Computed values

* rearranged form of bare monoclinic HfO2(001), after replacing 2.8 O per nm² by S, reaction O(surface) + H2S(g) → S(surface) + H2O(g), surface unit cell of 1.05 nm²: RPBE//r2SCAN+rVV10 (remark: not checked against measurements) coverage-averaged reaction energy, 0 → this coverage -0.09 eV, mean energy of reaction for raising the coverage from 0.9 per nm² to this value -0.07 eV